DFT results

## tetragonal CoPt5Zn4 in P4/mmm, tetragonal, +1% (001) biaxial strain, out-of-plane dimension fixed
r2SCAN+rVV10 results
density of states within about 0.2 eV of the Fermi level: 0.328 states/eV per atom
spin polarisation near the Fermi level: -30.91 %
largest spin moment on one atom: 2.263 μB

## tetragonal Ir5Cu in P4/mmm, tetragonal
DFT (LDA) results
density of states within about 0.2 eV of the Fermi level: 0.957 states/eV per atom

## GaBSb2 in R3m
optB86b-vdW results
remark: doubtful: it includes the strain energy of another functional's geometry
energy of formation: 0.30 eV per atom

## tetragonal BaCu2P2 in I4/mmm, tetragonal, +3.6% (100) biaxial strain
DFT-r2SCAN results
remark: doubtful
energy relative to the unstrained cell: 21.51 meV/atom